First-principles data

Task: estimate the r²SCAN with spin-orbit coupling result for Li3Lu3Te2O12 (space group P1).
Answer: valence-band-edge spin splitting calculated with r²SCAN 24 meV, conduction-band-edge spin splitting calculated with r²SCAN 0.000 meV, r²SCAN conduction-band-edge Rashba constant 0.01 eV Å and r2SCAN VBM valley splitting 24 meV

Q: What does r²SCAN with spin-orbit coupling give for La2BrCl2 (space group C2/m)?
A: The valence-band-edge spin splitting calculated with r²SCAN is 0.000 meV, the Rashba parameter at the VBM (r2SCAN) is 0.00 eV Å, the conduction-band-edge spin splitting calculated with r²SCAN is 0.000 meV, the r²SCAN conduction-band-edge Rashba constant is 0.00 eV Å and the r2SCAN VBM valley splitting is 0.000 meV.

Task: estimate the r²SCAN with spin-orbit coupling result for PbF₄ (lead tetrafluoride) (space group No. 141).
Answer: valence-band-edge spin splitting calculated with r²SCAN 0.000 meV, Rashba parameter at the VBM (r2SCAN) 0.00 eV Å, conduction-band-edge spin splitting calculated with r²SCAN 0.000 meV, r²SCAN conduction-band-edge Rashba constant 0.00 eV Å and r2SCAN VBM valley splitting 0.000 meV

Task: estimate the r²SCAN with spin-orbit coupling result for AlGeSe (space group R-3m).
Answer: valence-band-edge spin splitting calculated with r²SCAN 0.000 meV, Rashba parameter at the VBM (r2SCAN) 0.00 eV Å, conduction-band-edge spin splitting calculated with r²SCAN 0.000 meV, r²SCAN conduction-band-edge Rashba constant 0.00 eV Å and r2SCAN VBM valley splitting 0.000 meV

Q: What does r²SCAN with spin-orbit coupling give for Sr₂Pb (space group No. 225)?
A: The valence-band-edge spin splitting calculated with r²SCAN is 0.000 meV, the Rashba parameter at the VBM (r2SCAN) is 0.00 eV Å, the conduction-band-edge spin splitting calculated with r²SCAN is 0.000 meV, the r²SCAN conduction-band-edge Rashba constant is 0.00 eV Å and the r2SCAN VBM valley splitting is 0.000 meV.

Q: What does r²SCAN with spin-orbit coupling give for K₂PoTe₂ (space group No. 64)?
A: The valence-band-edge spin splitting calculated with r²SCAN is 0.000 meV, the Rashba parameter at the VBM (r2SCAN) is 0.00 eV Å, the conduction-band-edge spin splitting calculated with r²SCAN is 0.000 meV, the r²SCAN conduction-band-edge Rashba constant is 0.00 eV Å and the r2SCAN VBM valley splitting is 0.000 meV.

Task: estimate the r²SCAN with spin-orbit coupling result for ordered Cs₀.₅Rb₀.₅Au (space group No. 225).
Answer: valence-band-edge spin splitting calculated with r²SCAN 0.000 meV, Rashba parameter at the VBM (r2SCAN) 0.00 eV Å, conduction-band-edge spin splitting calculated with r²SCAN 0.000 meV, r²SCAN conduction-band-edge Rashba constant 0.00 eV Å and r2SCAN VBM valley splitting 0.000 meV

Q: What does r²SCAN with spin-orbit coupling give for TlCdI₃ (thallium cadmium triiodide) (space group No. 161)?
A: The valence-band-edge spin splitting calculated with r²SCAN is 216 meV, the conduction-band-edge spin splitting calculated with r²SCAN is 0.000 meV, the r²SCAN conduction-band-edge Rashba constant is 0.01 eV Å and the r2SCAN VBM valley splitting is 216 meV.

Q: What does r²SCAN with spin-orbit coupling give for NaCaSb (space group No. 216)?
A: The valence-band-edge spin splitting calculated with r²SCAN is 0.000 meV, the conduction-band-edge spin splitting calculated with r²SCAN is 0.000 meV, the r²SCAN conduction-band-edge Rashba constant is 0.00 eV Å and the r2SCAN VBM valley splitting is 0.000 meV.

Q: What does r²SCAN with spin-orbit coupling give for Bi3O3(OH)S (space group Cmc21)?
A: The valence-band-edge spin splitting calculated with r²SCAN is 0.000 meV, the conduction-band-edge spin splitting calculated with r²SCAN is 38 meV, the r²SCAN conduction-band-edge Rashba constant is 0.36 eV Å, the fraction of the CBM spin texture along a single axis (r2SCAN) is 97 % and the overall uniaxial spin fraction at the conduction band minimum in r²SCAN is 96 %.

Q: What does r²SCAN with spin-orbit coupling give for CaMgTe₂ (space group No. 129)?
A: The valence-band-edge spin splitting calculated with r²SCAN is 0.000 meV, the Rashba parameter at the VBM (r2SCAN) is 0.00 eV Å, the conduction-band-edge spin splitting calculated with r²SCAN is 0.000 meV, the r²SCAN conduction-band-edge Rashba constant is 0.00 eV Å and the r2SCAN VBM valley splitting is 0.000 meV.

Q: What does r²SCAN with spin-orbit coupling give for Cs₂HgSn (space group No. 63)?
A: The valence-band-edge spin splitting calculated with r²SCAN is 0.000 meV, the Rashba parameter at the VBM (r2SCAN) is 0.00 eV Å, the conduction-band-edge spin splitting calculated with r²SCAN is 0.000 meV, the r²SCAN conduction-band-edge Rashba constant is 0.00 eV Å and the r2SCAN VBM valley splitting is 0.000 meV.

Task: estimate the r²SCAN with spin-orbit coupling result for 2H-tungsten ditelluride.
Answer: valence-band-edge spin splitting calculated with r²SCAN 0.000 meV, Rashba parameter at the VBM (r2SCAN) 0.00 eV Å, conduction-band-edge spin splitting calculated with r²SCAN 0.000 meV, r²SCAN conduction-band-edge Rashba constant 0.00 eV Å and r2SCAN VBM valley splitting 0.000 meV

Task: estimate the r²SCAN with spin-orbit coupling result for BiBr (bismuth monobromide) (space group No. 12).
Answer: valence-band-edge spin splitting calculated with r²SCAN 0.000 meV, Rashba parameter at the VBM (r2SCAN) 0.00 eV Å, conduction-band-edge spin splitting calculated with r²SCAN 0.000 meV, r²SCAN conduction-band-edge Rashba constant 0.00 eV Å and r2SCAN VBM valley splitting 0.000 meV

Task: estimate the r²SCAN with spin-orbit coupling result for TaSiCl₈ (space group No. 6).
Answer: valence-band-edge spin splitting calculated with r²SCAN 0.000 meV, Rashba parameter at the VBM (r2SCAN) 0.01 eV Å, conduction-band-edge spin splitting calculated with r²SCAN 0.000 meV, r²SCAN conduction-band-edge Rashba constant 0.01 eV Å and r2SCAN VBM valley splitting 0.000 meV

Task: estimate the r²SCAN with spin-orbit coupling result for tetragonal CsPb₂Br₅ (space group No. 140).
Answer: valence-band-edge spin splitting calculated with r²SCAN 0.000 meV, Rashba parameter at the VBM (r2SCAN) 0.00 eV Å, conduction-band-edge spin splitting calculated with r²SCAN 0.000 meV, r²SCAN conduction-band-edge Rashba constant 0.00 eV Å and r2SCAN VBM valley splitting 0.000 meV

Q: What does r²SCAN with spin-orbit coupling give for Ra5Bi2O9Cl2 (space group R-3m)?
A: The valence-band-edge spin splitting calculated with r²SCAN is 0.000 meV, the Rashba parameter at the VBM (r2SCAN) is 0.00 eV Å, the conduction-band-edge spin splitting calculated with r²SCAN is 0.000 meV, the r²SCAN conduction-band-edge Rashba constant is 0.00 eV Å and the r2SCAN VBM valley splitting is 0.000 meV.

Q: What does r²SCAN with spin-orbit coupling give for Cs2TlAsI6 (space group Fm-3m)?
A: The valence-band-edge spin splitting calculated with r²SCAN is 0.000 meV, the Rashba parameter at the VBM (r2SCAN) is 0.00 eV Å, the CBM split-off energy calculated with r²SCAN is 0.614 eV, the conduction-band-edge spin splitting calculated with r²SCAN is 0.000 meV and the r²SCAN conduction-band-edge Rashba constant is 0.00 eV Å.

Task: estimate the r²SCAN with spin-orbit coupling result for Li5AsTe (space group P63/mmc).
Answer: valence-band-edge spin splitting calculated with r²SCAN 0.000 meV, Rashba parameter at the VBM (r2SCAN) 0.00 eV Å, conduction-band-edge spin splitting calculated with r²SCAN 0.000 meV, r²SCAN conduction-band-edge Rashba constant 0.00 eV Å and r2SCAN VBM valley splitting 0.000 meV

Task: estimate the r²SCAN with spin-orbit coupling result for CsSr₂Br₄Cl (space group No. 140).
Answer: valence-band-edge spin splitting calculated with r²SCAN 0.000 meV, Rashba parameter at the VBM (r2SCAN) 0.00 eV Å, conduction-band-edge spin splitting calculated with r²SCAN 0.000 meV, r²SCAN conduction-band-edge Rashba constant 0.00 eV Å and r2SCAN VBM valley splitting 0.000 meV

Q: What does r²SCAN with spin-orbit coupling give for Bi₂TeSe₂ (space group No. 156)?
A: The valence-band-edge spin splitting calculated with r²SCAN is 95 meV, the Rashba parameter at the VBM (r2SCAN) is 1.97 eV Å, the proportion of spin along one axis at the top of the valence band (r2SCAN meta-GGA) is 50 %, the conduction-band-edge spin splitting calculated with r²SCAN is 153 meV and the r²SCAN conduction-band-edge Rashba constant is 3.11 eV Å.

Q: What does r²SCAN with spin-orbit coupling give for PdSeS (space group No. 9)?
A: The valence-band-edge spin splitting calculated with r²SCAN is 5 meV, the Rashba parameter at the VBM (r2SCAN) is 0.04 eV Å, the conduction-band-edge spin splitting calculated with r²SCAN is 28 meV and the r2SCAN VBM valley splitting is 0.000 meV.